DFT results

[DFT (r2SCAN)] Al₃Cu₂Hf₂NiSc in Amm2: ΔE_f = -0.5 eV atom⁻¹
[r2SCAN+U] Zn2MnWO6 in R3: ΔE_f = -2.0 eV atom⁻¹
[DFT (r2SCAN)] AgCuInZr in F4̄3m: ΔE_f = -0.2 eV atom⁻¹
[DFT (r2SCAN)] B19 AuTi: ΔE_f = -0.5 eV atom⁻¹
[r2SCAN+rVV10] Rb2Po5 in C2/m: ΔE_f = -0.6 eV atom⁻¹
[DFT (r2SCAN)] AcCa₂O₆Sb in Pc: ΔE_f = -2.9 eV atom⁻¹
[r2SCAN+rVV10] Al₂BaBr₈ in P2/c: ΔE_f = -1.6 eV atom⁻¹
[DFT (r2SCAN)] GdLi₃P₂ in P3̄m1: ΔE_f = -1.1 eV atom⁻¹
[r2SCAN+rVV10] CrSe₄V in P6̄m2: ΔE_f = -0.7 eV atom⁻¹
[r2SCAN+rVV10] Cd₃Na₄Se₅ in Pnma: ΔE_f = -1.0 eV atom⁻¹
[DFT (r2SCAN)] AuGdOSe in Cmme: ΔE_f = -2.1 eV atom⁻¹
[DFT (r2SCAN)] O₆RhSb₂ in P4₂/mnm: ΔE_f = -1.3 eV atom⁻¹
[r2SCAN+rVV10] ClF₆NbO₂ in Pmmn: ΔE_f = -2.2 eV atom⁻¹
[r2SCAN+U] Ba5Co4MnO14 in P21: ΔE_f = -2.1 eV atom⁻¹
[DFT (r2SCAN)] Ga₂MnPt₂Ti in P3̄m1: ΔE_f = -0.8 eV atom⁻¹
[DFT (r2SCAN)] H₃LaPd₂ in Cc: ΔE_f = -0.5 eV atom⁻¹
[r2SCAN+rVV10] AgCl₆NaRe in P3̄1c: ΔE_f = -1.1 eV atom⁻¹
[r2SCAN+rVV10] C₁₂H₉N₃O₂S in P1̄: ΔE_f = -0.1 eV atom⁻¹
[DFT (r2SCAN)] EuNb₂O₆ in Pnma: ΔE_f = -3.1 eV atom⁻¹
[DFT (r2SCAN)] Cu₂GeMg in Cmcm: ΔE_f = -0.1 eV atom⁻¹
[DFT (r2SCAN)] MnPd5Zn4 in P4/mmm: ΔE_f = -0.6 eV atom⁻¹
[r2SCAN+rVV10] AgAsBa₂ in R3̄m: ΔE_f = -0.8 eV atom⁻¹
[r2SCAN+U] K₂MgO₁₂Pu₃ in P1̄: ΔE_f = -2.4 eV atom⁻¹
[DFT (r2SCAN)] CoNi2Sn4 in C2/m: ΔE_f = -0.1 eV atom⁻¹
[r2SCAN+U] cubic B₇ClCr₃O₁₃: ΔE_f = -2.5 eV atom⁻¹
[r2SCAN+U] AcCoCsF₆ in Imma: ΔE_f = -3.4 eV atom⁻¹
[DFT (r2SCAN)] La₃S₈Y₄ in C2/m: ΔE_f = -2.4 eV atom⁻¹
[r2SCAN+rVV10] As₂CsInZn in C2/m: ΔE_f = -0.5 eV atom⁻¹
[r2SCAN+U] Ag₂CuO₁₂P₄ in C2/c: ΔE_f = -1.9 eV atom⁻¹
[r2SCAN+rVV10] Br₇Sb₃Se in P3m1: ΔE_f = -0.6 eV atom⁻¹
[r2SCAN+rVV10] Br₄In₂RbTl in P2/m: ΔE_f = -1.1 eV atom⁻¹
[DFT (r2SCAN)] EuCm₃(PO₄)₄ in Cm: ΔE_f = -3.1 eV atom⁻¹